1. calcite-type magnesium carbonate, electrons as charge carriers: r²SCAN + SOC Seebeck coefficient at 300 K (doping 1e+18 per cm³) -581 μV/K, Seebeck coefficient at 300 K (doping 1e+19 per cm³) -383 μV/K, Seebeck coefficient at 300 K (doping 1e+20 per cm³) -194 μV/K, Seebeck coefficient at 300 K (doping 1e+21 per cm³) -61 μV/K
2. Sn3GeO5 (P21), holes: r²SCAN + SOC highest power factor over relaxation time (with a coefficient of at least 100 microvolt per K, 300 K) 3.9 ×10¹⁰ W/(m K² s)
3. Ga$_2$GeO$_4$ (Ama2, #40), p-type conduction: r²SCAN + SOC Seebeck coefficient at 900 K (doping 1e+18 per cm³) 813 μV/K, Seebeck coefficient at 900 K (doping 1e+19 per cm³) 615 μV/K, Seebeck coefficient at 900 K (doping 1e+20 per cm³) 417 μV/K, Seebeck coefficient at 900 K (doping 1e+21 per cm³) 220 μV/K
4. Heusler SnTiRu$_2$ (Fm$\bar{3}$m, #225): HSE06 + SOC undoped conductivity over relaxation time (600 K) 0.041 ×10¹⁸ per Ω m s, undoped conductivity over relaxation time (900 K) 0.59 ×10¹⁸ per Ω m s
5. Ba2RhO4 (I41/acd), at 300 K: r2SCAN (remark: metallic, and in good metals electrons carry most of the heat; the lattice part leaves out scattering by electrons, so may be too high) lattice thermal conductivity 2.4 W/(m K), isotopically pure lattice thermal conductivity 2.4 W/(m K), lattice thermal conductivity in 100 nm grains 2.0 W/(m K), lattice thermal diffusivity 1.0 mm²/s, isochoric heat capacity 2.35 MJ/(m³ K), heat capacity weighted anharmonic linewidth percent of frequency 5.3
6. copper manganese tin sulfide CuMnSnS$_4$ (Imma, #74), at a temperature of 600 K: r2SCAN frequency below which heat is carried in 100 nm grains (50%) 51 cm-1, frequency below which heat is carried in 100 nm grains (90%) 136 cm-1
7. antifluorite Mg2Ge (Fm-3m): r2SCAN rms displacement along one axis at 0 K (Mg) 0.059 Å, rms displacement along one axis at 0 K (Ge) 0.042 Å
8. SiSeS (P2$_1$/c, #14), at a temperature of 300 K: r²SCAN+rVV10 lattice thermal conductivity 3.3 W/(m K), isotopically pure lattice thermal conductivity 3.4 W/(m K), lattice thermal conductivity in 100 nm grains 2.5 W/(m K), lattice thermal diffusivity 2.3 mm²/s, isochoric heat capacity 1.40 MJ/(m³ K), heat capacity weighted anharmonic linewidth percent of frequency 0.94